Computed values

Q: What does rev-vdW-DF2 give for the transition state for N diffusion into the stepped Mo(321) surface (10.8 nitrogen atoms per square nanometre adsorbed (6 per cell), the most weakly bound one between its most stable site up to 2.15 Å deep and its most stable site 2.15 to 4.3 Å deep, the others staying on the surface) (remark: a whole plane shifted sideways, so it may depend on the slab's size)?
A: The frequency ν of the softer of the two N vibrations perpendicular to the diffusion path, host held fixed is 535 cm^-1 and the frequency ν of the stiffer of the two N vibrations perpendicular to the diffusion path, host held fixed is 712 cm^-1.

Task: estimate the rev-vdW-DF2 result for subsurface interstitial N under the Ni/Si-terminated NiSi(010) surface (axes b < a < c, the most weakly bound atom of an adsorbed layer of 5.2 N atoms/nm² (3 per cell), with the others left on the surface, most stable site 2.15 to 4.3 Å deep).
Answer: N vib. freq. (fixed host, min. of 3 modes) 440 cm^-1, N local vibrational mode (LVM) frequency, middle of three, host frozen 523 cm^-1 and wavenumber ν̃ of the highest of three localised nitrogen vibrations in a static lattice 713 cm^-1

Q: What does rev-vdW-DF2 give for subsurface interstitial N under the Al-terminated Al3Ti(110) surface (1.4 N atoms/nm², most stable site 2.15 to 5 Å deep)?
A: The N vib. freq. (fixed host, min. of 3 modes) is 209 cm^-1, the N local vibrational mode (LVM) frequency, middle of three, host frozen is 526 cm^-1 and the wavenumber ν̃ of the highest of three localised nitrogen vibrations in a static lattice is 590 cm^-1.

Task: estimate the rev-vdW-DF2 result for Si/Ti-terminated TiSi(210) with N at the transition state for inward diffusion (axes b < c < a, the most weakly bound atom of an adsorbed layer of 5.1 N atoms/nm² (5 per cell), with the others left on the surface, between its most stable site up to 2.15 Å deep and that 2.15 to 4.3 Å deep).
Answer: frequency ν of the softer of the two N vibrations perpendicular to the diffusion path, host held fixed 488 cm^-1 and frequency ν of the stiffer of the two N vibrations perpendicular to the diffusion path, host held fixed 736 cm^-1

Q: What does rev-vdW-DF2 give for Al/Ru-terminated RuAl(110) with N in a subsurface interstitial position (least tightly bound of 4 adsorbed N per cell (5.3 per nm²), incorporated at its most favorable site 2.15 to 4.3 Å into the slab, with the others kept on the surface)?
A: The N vib. freq. (fixed host, min. of 3 modes) is 470 cm^-1, the N local vibrational mode (LVM) frequency, middle of three, host frozen is 504 cm^-1 and the wavenumber ν̃ of the highest of three localised nitrogen vibrations in a static lattice is 740 cm^-1.

Task: estimate the rev-vdW-DF2 result for Al/Rh-terminated RhAl(110) with N in a subsurface interstitial position (least tightly bound of 4 adsorbed N per cell (5.3 per nm²), incorporated at its most favorable site 2.15 to 4.3 Å into the slab, with the others kept on the surface).
Answer: N vib. freq. (fixed host, min. of 3 modes) 383 cm^-1, N local vibrational mode (LVM) frequency, middle of three, host frozen 451 cm^-1 and wavenumber ν̃ of the highest of three localised nitrogen vibrations in a static lattice 774 cm^-1

Task: estimate the r²SCAN result for one nitrogen atom introduced into the amorphous Ti35Si22N43 structure (in one cell, at the highest saddle of the easiest endless path, with nearby atoms Si 1.74, Ti 2.12, Ti 2.19, Ti 2.26, Ti 2.46 Å away) (remark: a learned potential made the glass; no mode is imaginary here, as the unstable one also moves the host).
Answer: ω_min of the three N vibrational modes in the frozen-host approximation 157 cm^-1, vibrational wavenumber of N in the frozen host (intermediate of three modes) 386 cm^-1 and wavenumber of the highest of three localised nitrogen modes in a rigid host 710 cm^-1

Task: estimate the rev-vdW-DF2 result for the transition state for N diffusion into Ru(10-11) (weakest-bound N_ads of 7 per cell (10.6 atoms nm⁻²), between its minimum-energy sites on the surface and in the first 2.15 Å below, coadsorbates staying on the surface) (remark: the highest saddle may be that of a move along the surface).
Answer: frequency ν of the softer of the two N vibrations perpendicular to the diffusion path, host held fixed 575 cm^-1 and frequency ν of the stiffer of the two N vibrations perpendicular to the diffusion path, host held fixed 641 cm^-1